Computed values

* Fe2Zn2OTe3 (P2221), neutral O vacancy, 32-atom cell: BEEF-vdW DOS near EF (about ±0.4 eV) 0.694 states/eV per atom, cell spin magnetic moment 0.012 μ_B, largest atomic spin magnetic moment 2.602 μ_B
* Mg2BiN (R-3m), neutral Bi interstitial, 28-atom cell: WC DOS near EF (about ±0.4 eV) 0.123 states/eV per atom
* NiAs-type CoSb (P63/mmc): TM DOS near EF (about ±0.4 eV) 0.707 states/eV per atom
* calcium tantalum platinum germanide (Ca2TaPt3Ge4) (C222), Sb incorporated on the Ge sublattice (site 3 of 3), 1/12 substitution: optB88-vdW DOS near EF (about ±0.4 eV) 0.435 states/eV per atom
* intermetallic V11Ir (C2/m), neutral vanadium-site vacancy (site 1 of 5), 24-atom supercell: SOGGA DOS near EF (about ±0.4 eV) 1.304 states/eV per atom
* La2Au4GaSi3 (P-4m2): DFT (r2SCAN) DOS near EF (about ±0.4 eV) 0.347 states/eV per atom
* ordered Ba0.5Sr0.5Pt4B (P6/mmm), neutral Pt on the B site, 36-atom supercell: DFT-PBEsol DOS near EF (about ±0.4 eV) 0.530 states/eV per atom
* intermetallic LaIn2Sn (P4/mmm), Ba incorporated on the La sublattice, 1/8 substitution: hybrid DFT (HSE06) DOS near EF (about ±0.4 eV) 0.428 states/eV per atom
* SnGe4Si9 (R3m), neutral Ge-site vacancy (next to 1 Ge and 3 Si), 42-atom supercell: DFT-PBEsol DOS near EF (about ±0.4 eV) 0.163 states/eV per atom
* intermetallic WMo10 (C2/m): DFT-PBEsol DOS near EF (about ±0.4 eV) 0.642 states/eV per atom, G_Hill 125.9 GPa, isotropic Young's modulus in the Voigt–Reuss–Hill (VRH) scheme 329.2 GPa, Poisson's ratio from the Hill-averaged bulk and shear moduli 0.307, longitudinal wave speed cL in a polycrystal 6.343 km/s, polycrystalline shear wave velocity 3.348 km/s
* ordered Y4Ge2.5Sn0.5 (I-4): DFT-PBEsol DOS near EF (about ±0.4 eV) 0.439 states/eV per atom
* intermetallic MgFeIr2 (P4/mmm), Ru incorporated on the Fe sublattice, 1/8 substitution: DFT-PBEsol DOS near EF (about ±0.4 eV) 0.878 states/eV per atom, near-EF spin polarization 3.35 %, cell spin magnetic moment 0.799 μ_B, largest atomic spin magnetic moment 2.154 μ_B
* intermetallic NbIrNiZn (I-4m2), Co incorporated on the Ni sublattice, 1/8 substitution: hybrid DFT (HSE06) (remark: doubtful: the average over energy may be far from the value at the Fermi level itself, and can even change the other way) DOS near EF (about ±0.4 eV) 0.223 states/eV per atom
* intermetallic LuScNiGa (I4/mmm): DFT-PBEsol DOS near EF (about ±0.4 eV) 0.602 states/eV per atom, energy relative to the composition-weighted average of Sc2NiGa and Lu2NiGa in their P4/mmm forms 12.50 meV per atom
* titanium gallium antimonide (Ti5GaSb2) (I4/mcm): DFT (LDA) DOS near EF (about ±0.4 eV) 0.945 states/eV per atom
* intermetallic CoAu2CuSn4 (P3m1), neutral Sn-site vacancy (next to 3 Au and 3 Cu), 32-atom supercell: DFT-PBEsol DOS near EF (about ±0.4 eV) 0.544 states/eV per atom
* intermetallic CoGaSn (F-43m), Pb incorporated on the Ga sublattice, 1/8 substitution: DFT (LDA) DOS near EF (about ±0.4 eV) 0.731 states/eV per atom
* W2CoPt4Cu (Pmmm), Mn substituting for Cu, 1 in 4: DFT (r2SCAN) DOS near EF (about ±0.4 eV) 0.928 states/eV per atom, near-EF spin polarization 6.94 %, largest atomic spin magnetic moment 3.152 μ_B
* lanthanum yttrium bismuth antimonide (La3YBi3Sb) (Amm2): DFT-PBEsol DOS near EF (about ±0.4 eV) 0.200 states/eV per atom, energy relative to the composition-weighted average of La3YSb4 and La3YBi4 in their Cmmm forms 2.024 meV per atom
* intermetallic Mn2Fe5Ni7 (P4/mmm), Co incorporated on the Ni sublattice (site 1 of 4), dopant: Co, 14.3%: SOGGA11 DOS near EF (about ±0.4 eV) 1.204 states/eV per atom, near-EF spin polarization 0.42 %, cell spin magnetic moment 16.41 μ_B, largest atomic spin magnetic moment 2.390 μ_B
* intermetallic Sc2MnPd9 (P4/mmm), neutral O interstitial, 24-atom supercell: MGGAC DOS near EF (about ±0.4 eV) 0.594 states/eV per atom, near-EF spin polarization -5.52 %, cell spin magnetic moment 9.626 μ_B, largest atomic spin magnetic moment 4.246 μ_B
* MgY3Ir2RhZn2 (Amm2), neutral Mg-site vacancy, 36-atom supercell: hybrid DFT (HSE06) DOS near EF (about ±0.4 eV) 0.362 states/eV per atom
* Ag5In2Sn (Pmmm), neutral Ag vacancy (site 2 of 4), 32-atom cell: DFT-PBEsol (remark: doubtful: the k-mesh, or the interpolation on it, may be too coarse) DOS near EF (about ±0.4 eV) 0.332 states/eV per atom
* Ta2AlC MAX phase (P63/mmc), Au incorporated on the Al sublattice, 1/8 substitution: DFT (r2SCAN) DOS near EF (about ±0.4 eV) 0.336 states/eV per atom
* ruthenium zinc silicide (Ru6ZnSi5) (C2/m), Pb incorporated on the Si sublattice (site 1 of 3), 1/10 substitution: hybrid DFT (HSE06) DOS near EF (about ±0.4 eV) 0.184 states/eV per atom
* TiHf2C2N (P3m1), Se incorporated on the C sublattice (next to 3 Hf and 3 Ti), 1/8 substitution: r2SCAN-L DOS near EF (about ±0.4 eV) 0.290 states/eV per atom
* intermetallic AlCoNiCu (Pmmm): optB88-vdW DOS near EF (about ±0.4 eV) 0.853 states/eV per atom, near-EF spin polarization -34.86 %, largest atomic spin magnetic moment 0.696 μ_B
* intermetallic HfPd9Sn2 (P4/mmm): revTPSS DOS near EF (about ±0.4 eV) 0.266 states/eV per atom
* intermetallic Pt9Zn2Sn (P4/mmm): hybrid DFT (HSE06) DOS near EF (about ±0.4 eV) 0.539 states/eV per atom
* intermetallic Ir2ZnAl (P4/mmm): OFR2 DOS near EF (about ±0.4 eV) 0.285 states/eV per atom
* intermetallic BaAu2GaAl (I-4m2), neutral H interstitial, 25-atom supercell: r2SCAN+SOC DOS near EF (about ±0.4 eV) 0.463 states/eV per atom
* TiMoPd6 (Pmm2): HSEsol DOS near EF (about ±0.4 eV) 0.495 states/eV per atom